Simulation summary

ωB97M-V//PBE0-D3(BJ) predicts that gaseous TaI3 has an energy of the broken-symmetry singlet relative to the triplet of 11.9 kJ/mol.